Computed values

Calculations on InGa2NAsP [Cm, monoclinic] with rMS-RPBEl (remark: doubtful: it includes the strain energy of another functional's geometry) yield an E_rel (reference: Pm ordering, 67% unlike pairs) of 5.025 meV/atom.